DFT results

LaAlGe in #109 / r²SCAN / E_f -0.8 eV/atom
Ni15ZnAl4 in #123 / r²SCAN / E_f -0.4 eV/atom
Na3NiRh3S8 in #166 / r²SCAN / E_f -0.8 eV/atom
Ba2Co9O14 in R-3 / r2SCAN+U / E_f -1.6 eV/atom
Ni5Al in #65 / r²SCAN / E_f -0.3 eV/atom
Y10Mg3Ru in #194 / r²SCAN / E_f -0.1 eV/atom
AcMn2SnO6 in #1 / r2SCAN+U / E_f -2.4 eV/atom
SrSb2 in #35 / r2SCAN+rVV10 / E_f -0.8 eV/atom
La2NiGe3 in #191 / r²SCAN / E_f -0.9 eV/atom
CaIrGaAl in Cmc21 / r²SCAN / E_f -0.7 eV/atom
Rb3KTl2Cl6 in #12 / r2SCAN+rVV10 / E_f -1.9 eV/atom
Li3USn2S6 in #12 / r²SCAN / E_f -1.2 eV/atom
YPtGe in #187 / r²SCAN / E_f -1.2 eV/atom
CrZn3 in #139 / r²SCAN / E_f 0.0 eV/atom
ScZr2As2 in P4/mbm / r²SCAN / E_f -1.2 eV/atom
SnSb3Te6 in #8 / r2SCAN+rVV10 / E_f -0.2 eV/atom
MnFe4Zn in #164 / r²SCAN / E_f 0.1 eV/atom
Ba2Au3Ge5 in #72 / r²SCAN / E_f -0.5 eV/atom
K3Mo4O13F·3H2O in #2 / r²SCAN / E_f -1.9 eV/atom
La4As2PS in #10 / r2SCAN+rVV10 / E_f -2.0 eV/atom
Ag(HF2)2 in #70 / r2SCAN+rVV10 / E_f -1.5 eV/atom
SrCuF5 in #15 / r²SCAN / E_f -2.8 eV/atom
La6IrSe5 in #12 / r2SCAN+rVV10 / E_f -2.0 eV/atom
Sn4AsTe7 in #164 / r2SCAN+rVV10 / E_f -0.2 eV/atom
Ba4Ga3Si20 clathrate / r²SCAN / E_f -0.2 eV/atom
CrNiRh2 in P4/mmm / r²SCAN / E_f -0.1 eV/atom
Ca3B2N4 in #71 / r²SCAN / E_f -1.3 eV/atom; vs experiment: Ca3B2N4 (phase not stated): formation enthalpy = -1.2231 eV/atom (298 K, oxide melt solution calorimetry)
KLiZnS2 in I-4m2 / r²SCAN / E_f -1.3 eV/atom
Ca2Pt6AlB in #166 / r²SCAN / E_f -0.9 eV/atom
Ni7Al3 in #12 / r²SCAN / E_f -0.5 eV/atom
TiCu8Zn2 in C2/m / r²SCAN / E_f -0.1 eV/atom
Sr6As2PS in #14 / r2SCAN+rVV10 / E_f -1.4 eV/atom